Computed values

1. Rh3ScGe2 [P6_3/mmc, #194]: r²SCAN interband ε2 (0.5 eV) 38, interband ε2 (0.75 eV) 12, interband ε2 (1 eV) 23, interband ε2 (1.25 eV) 25, interband ε2 (1.5 eV) 21, interband ε2 (2 eV) 16
2. cesium dichloroiodide [R-3m, #166]: r2SCAN+rVV10 shifted to the HSE06 gap refractive index at long wavelengths 1.93, electronic permittivity 3.74, refractive index at 589 nm 2.00, birefringence at long wavelengths 0.634, birefringence at 589 nm 0.741, onset of direct absorption at 1 per μm 3.60 eV [experimental value: refractive index = 1.611 (at 589 nm, in the basal plane)]
3. Ba5Al2Ge7 [C2/m]: r²SCAN shear modulus 27.8 GPa, Young's modulus 68.1 GPa, Poisson ratio 0.22, density 5.08 g/cm³, hydrostatic bulk modulus 40.8 GPa, universal anisotropy index 0.04
4. Y2RuPtC [P4/mmm]: r²SCAN electrons per atom (filled shells, Y 4d) 1.9, band centre from the Fermi level (filled shells, Y 4d) -2.66 eV, electrons per atom (filled shells, Ru 4d) 7.1, band centre from the Fermi level (filled shells, Ru 4d) -2.52 eV, electrons per atom (filled shells, Pt 5d) 9.1, band centre from the Fermi level (filled shells, Pt 5d) -2.92 eV
5. TiNa2CsBr6 [P1, #1]: r2SCAN+U+rVV10 nearest neighbours (Ti–Br) 2.60 Å, nearest neighbours (Na–Br) 2.87 Å, nearest neighbours (Cs–Br) 3.42 Å
6. Co2VO7P [Cm, #8]: r2SCAN+U hole mass (at 3° from [10−1]) 5.5 m_e, hole mass (at 19° from [101]) 7.7 m_e, hole mass (along b) 13 m_e
7. InCuRu2Sc4 [R-3m, #166]: r²SCAN states at the Fermi level 0.53 per eV per atom
8. PtCu2Sn4 [R-3m]: r²SCAN width of hyperbolic range 0.00 eV, mean interband ε2 from 800 to 2500 nm 36
9. In4Pd3Ru [P4/mmm, #123]: r²SCAN colour CIELAB (L*) 75, colour CIELAB (a*) 6, colour CIELAB (b*) 9, colour CIELAB (C*) 11
10. RhNaCs2Cl6 [Fm-3m, #225]: r2SCAN+rVV10 volume 26 Å³/atom
11. CsGaUO10P2 [P-1, #2]: r²SCAN mean Bader basin volume (Cs) 37.9 Å³, mean Bader basin volume (Ga) 8.7 Å³, mean Bader basin volume (U) 14.5 Å³, mean Bader basin volume (P) 2.8 Å³, mean Bader basin volume (O) 17.3 Å³
12. CoRhP [P4/nmm]: r²SCAN colour CIELAB (L*) 75, colour CIELAB (a*) -2, colour CIELAB (b*) 1, colour CIELAB (C*) 3
13. GaRuNiV [I-4m2, #119]: r²SCAN absorption of a small sphere in water (400 to 700 nm) 8.2 μm²/μm³, absorption of a small sphere in water (700 to 1350 nm) 2.8 μm²/μm³
14. CoTiF6 [R-3]: r2SCAN+U elastic constant (C11) 50.0 GPa, elastic constant (C12) -19.3 GPa, elastic constant (C13) 19.3 GPa, elastic constant (C33) 77.8 GPa, elastic constant (C44) 44.1 GPa, elastic constant (C14) -21.3 GPa
15. FeCrV2 [P4/mmm, #123]: r²SCAN site moments (V) -1.43 μB, site moments (Cr) 1.74 μB, site moments (Fe) 2.20 μB
16. CaCoRhB2 [I-4m2]: r²SCAN wavelength (dip in reflectance) 420 nm, reflectance (dip in reflectance) 32 %